Calculated properties

Q: What does r2SCAN+rVV10 give for a BaCuSi(201) slab (P213) (remark: on (201), nearest to Ba and Si)?
A: The barrier to splitting adsorbed NH3 in the try's functional is 0.76 eV, the transition-state energy for splitting NH3 in the try's functional is -0.10 eV and the energy of NH3's fragments side by side in the try's functional is -1.19 eV.